Computed values

We ran r²SCAN on Sc₄Rh₇Si₆ (Im-3m) and found that its main component Vzz of the EFG tensor at Sc is 6.21 ×10²¹ V/m², its scandium electric field gradient (EFG) asymmetry parameter is 0.00, its Sc quadrupolar coupling magnitude is 33.0 MHz, its highest Sc NQR frequency is 7.08 MHz, its main component Vzz of the EFG tensor at Si is 1.00 ×10²¹ V/m² and its silicon electric field gradient (EFG) asymmetry parameter is 0.00.
We ran r2SCAN+rVV10 on rock-salt AmSe and found that its magnitude of the Am spin magnetic moment with spin-orbit coupling is 6.26 μB and its net spin moment with SOC is 6.78 μB per formula unit.
We ran r²SCAN on Gd₇Pd₃ (P6₃mc) and found that its unscreened plasma energy of the conduction electrons is 1.50 eV, its smallest principal Drude plasma energy ħω_p is 1.35 eV, its lowest plasmon frequency is 11.94 eV, its plasmonic quality factor −ε1/ε2 at 633 nm is 0.30, its solar absorptance at zero transmittance is 44 % and its fraction of daylight transmitted by a 10-nm-thick film is 33 %.
We ran r2SCAN + spin-orbit coupling on NiAuS₂ (P6₃/mmc) and found that its magnetocrystalline anisotropy K is -0.50 MJ/m³ and its anisotropy energy E_ani is -0.22 meV per magnetic atom.
When Mg₃FeO₄ (P-1) is calculated with r2SCAN+U, the VB1–VB2 splitting in the spin channel of the VBM is 1.05 eV.
When C₆H₆ClCuNO₃ (P-1) is calculated with r2SCAN+rVV10 shifted to the HSE06 gap, the refractive index at 589 nm in a direction 16° from the a axis is 1.61, the n (λ = 589 nm, E at 58° to b) is 1.87 and the refractive index (589 nm, 29° from c) is 1.90.
We ran r2SCAN+U on TlCu3Co4O12 (Im-3) and found that its minimum Cu–O interatomic distance is 1.84 Å, its minimum Co–O interatomic distance is 1.90 Å and its minimum Tl–O interatomic distance is 2.51 Å.
We ran r²SCAN on LaPt₃Ga₂ (P6/mmm) and found that its Fermi-level density of states is 0.31 per eV per atom.
When AgSn₂TeSe₂ (Cmc2₁) is calculated with r2SCAN+rVV10, the worst-axis ρ0λ is 129 ×10⁻¹⁶ Ω m².
When Ag₅Zn (P-62m) is calculated with r²SCAN, the average Bader volume per Ag atom is 17.3 Å3 and the average Bader volume per Zn atom is 13.9 Å3.
We ran r²SCAN on La₅Al₂Bi (I4/mcm) and found that its Bi quadrupolar coupling magnitude is 7.36 MHz and its highest Bi NQR frequency is 1.23 MHz.
When La₂CuAu₃Ge₄ (P-4m2) is calculated with r²SCAN, the N(EF) including spin-orbit coupling is 0.33 per eV per atom.
When NbCo2Ir (Cmcm) is calculated with r²SCAN, the elastic modulus c11 is 363 GPa, the elastic modulus c12 is 172 GPa, the elastic modulus c13 is 111 GPa, the elastic modulus c22 is 411 GPa, the elastic modulus c23 is 106 GPa and the elastic modulus c33 is 420 GPa.
When Na₂MoF₈ (P1) is calculated with r²SCAN, the mean net atomic charge of Na from Bader analysis is 0.92 e, the mean net atomic charge of Mo from Bader analysis is 3.23 e and the mean net atomic charge of F from Bader analysis is -0.63 e.
When Ho₂NiB₄O₁₀ (P2₁/c) is calculated with r2SCAN+U shifted to the HSE06 gap, the n(0) is 1.82, the electronic part of the relative permittivity (εel) is 3.31, the refractive index at 589 nm is 1.84, the birefringence Δn at long wavelengths is 0.035, the birefringence at a wavelength of 589 nm is 0.038 and the Abbe number (νd) is 70.
We ran r²SCAN on LaPt₂GaAl (P4/nmm) and found that its formation energy is -1.1 eV/atom.
We ran HSE06 on MgSnF₄ (C2) and found that its calculated band gap Eg is 4.5 eV.
We ran r²SCAN on FeNi₅Al₄ (P4/mmm) and found that its formation energy is -0.5 eV/atom.
We ran r2SCAN shifted to the HSE06 gap on SrLaMgTaO₆ (F-43m) and found that its direct-transition absorption onset at α = 10 × 10⁴ cm⁻¹ is 5.54 eV, its linear absorption coefficient (direct transitions, 589 nm) is 0.00 per μm and its ideal solar conversion efficiency of a 0.5 micron thick PV cell without phonon-assisted absorption is 0.0 %.
When Ti₄SnO₁₀ (P-1) is calculated with r²SCAN, the electron effective mass along an axis tilted 2 degrees from [110] is 0.87 m_e, the electron effective mass along an axis tilted 12 degrees from [1−11] is 2.0 m_e and the electron effective mass along an axis tilted 31 degrees from [1−1−1] is 6.0 m_e.
When CaFe₄(PO₄)₄ (P1) is calculated with r2SCAN+U, the K/G is 1.28, the longitudinal speed of sound is 3.32 km/s, the sound velocity vT (shear mode) is 2.05 km/s, the average sound velocity is 2.27 km/s, the Debye temperature (ΘD) is 271 K and the amorphous limit of the lattice thermal conductivity is 0.67 W/mK.
When Cu₈Al (I4/mmm) is calculated with r²SCAN, the cell volume per atom is 12 Å³/atom.
When Tl₂SnI₄ (Cmmm) is calculated with r2SCAN+rVV10, the E_hull is 50 meV atom⁻¹, the E_coh is 2.60 eV/atom, the density is 5.34 g cm⁻³ and the spin-orbit-corrected formation energy per atom is -0.541 eV/atom.
When MoFe₂B₄ (Immm) is calculated with r²SCAN (remark: metallic, and in good metals electrons carry most of the heat), the K/G is 1.35, the longitudinal speed of sound is 8.54 km/s, the sound velocity vT (shear mode) is 5.21 km/s, the average sound velocity is 5.76 km/s, the Debye temperature (ΘD) is 844 K and the amorphous limit of the lattice thermal conductivity is 2.6 W/mK.